TlCrPuO6 (space group P-31c, trigonal); DFT-r2SCAN; J_s 0.51 T
Eu2(CN2)F2 (space group P-3m1, trigonal); DFT-r2SCAN; J_s 1.41 T
V2Co12P7 (space group P-6); DFT-r2SCAN; J_s 0.66 T; spin polarization at the Fermi level 64 %
CeY2NpO8 (space group Pmmm, orthorhombic); r2SCAN+U; J_s 0.076 T
CeOs2Si2 (space group I4/mmm, tetragonal); DFT-r2SCAN; J_s 0.13 T; spin polarization at the Fermi level 41 %
NH4AmHP3O10 (space group P-1); r2SCAN+rVV10; J_s 0.33 T
NaNpO(PO4) (space group C2/c, monoclinic); DFT-r2SCAN; J_s 0.30 T
Ba12InGa5 (space group C2/m, monoclinic); DFT-r2SCAN; J_s 0.031 T; spin polarization at the Fermi level -2 %
CsBa2NpI8 (space group P2/m, monoclinic); r2SCAN+U; J_s 0.072 T
Ba3ScIr2O9 (space group P-3m1, trigonal); DFT-r2SCAN; J_s 0.17 T; spin polarization at the Fermi level -100 %
Al5O8 (space group P63mc); DFT-r2SCAN; J_s 0.098 T; spin polarization at the Fermi level -100 %
Na3LiNp2O6 (space group C2/m, monoclinic); r2SCAN+U; J_s 0.42 T
Ta3VMn4 (space group P4/mmm); DFT-r2SCAN; J_s 0.16 T; spin polarization at the Fermi level 26 %
PuNi4Cd (space group F-43m, cubic); DFT-r2SCAN; J_s 0.057 T; spin polarization at the Fermi level 3 %
CrMn2Fe6 (space group C2/m, monoclinic); DFT-r2SCAN; J_s 1.97 T; spin polarization at the Fermi level -32 %
Ca2NpVO6 (space group P21/c); r2SCAN+U; J_s 0.37 T